Calculated properties

crystal & system & method & remark & quadrupole coupling C_Q of ⁶⁷Zn [MHz] & field-gradient asymmetry η \\
\hline
a-In-Zn-O (cation ratio In:Zn = 1:5) & Zn atom (bonded to 4 O; 2.90 Å from the defect) at interstitial H (charge +1; as a hydroxyl; nearest metals Zn at 2.2 Å, Zn at 2.4 Å, Zn at 2.6 Å, Zn at 2.7 Å and In at 2.8 Å) & r2SCAN & such values missed their lab check; a learned potential made the glass & -20.7 & 0.36 \\